Computed values

Cd₃Nb₂O₈ (C2/m)
functional: r²SCAN+D3(BJ)-ATM
remark: doubtful: it includes the strain energy of another functional's geometry
formation energy per atom: -2.1 eV per atom